Simulation summary

DFT (PBE) run on AgBa2TeO6 (space group I4/m) finished: density = 6.57 g/cm³, energy above competing phases = 23 meV/atom, cohesive energy = 4.40 eV/atom, states at Fermi level = 0.20 per eV per atom
PBE0 run on BeP2O6 (space group #5) finished: net magnetic moment = 0.00 μB/atom
r²SCAN+rVV10 run on Bi2Th3O7Se2 (space group #164) finished: calculated band gap = 1.34 eV
r²SCAN+rVV10 run on CdSi5P5Cl2 (space group #156) finished: formation energy = -0.44 eV/atom